Calculated properties

rVV10 run on monoclinic Pt2S2SeTe (space group Pm), applied [010]–[100] shear of +2.25% (remark: without LO-TO splitting) finished: top optical phonon = 278 cm⁻¹
DFT-HSE06 run on tetragonal MoNi2Al (space group P4/mmm) (remark: without LO-TO splitting) finished: top optical phonon = 333 cm⁻¹
DFT-PBEsol run on tetragonal Ag2HgGeTe4 (space group I-42m), (100)-plane biaxial strain: +1.5% finished: lowest optical phonon at the zone centre (negative if imaginary) = 24.57 cm⁻¹
r²SCAN+rVV10 run on InSbGeTe4 (space group R3m) finished: volume = 30 Å³ per atom
DFT-r2SCAN run on orthorhombic Ba2Cu3S5 (space group Cmmm) finished: lattice constant a = 4.630 Å, lattice constant b = 23.79 Å, lattice constant c = 4.355 Å, density = 4.331 g/cm³, mean distance to the nearest neighbour = 2.431 Å
DFT-HSE06 run on rhombohedral InAl4PAs4 (space group R3m), (0001)-plane biaxial strain: +3% finished: calculated band gap = 1.7 eV
DFT-PBEsol run on tetragonal CaRh2P2 (space group I4/mmm) (remark: without LO-TO splitting) finished: top optical phonon = 423 cm⁻¹
DFT-r2SCAN run on tetragonal TiZn (space group P4/mmm) finished: density of states within about 0.2 eV of the Fermi level = 0.964 states/eV per atom, mean Fermi velocity = 3.112 10⁵ m/s, Drude plasma energy (mean over directions) = 4.498 eV, Drude plasma energy (in the basal plane) = 4.659 eV, Drude plasma energy (along c) = 4.158 eV, resistivity times mean free path, ρλ (mean over directions) = 9.063 10⁻¹⁶ Ω m²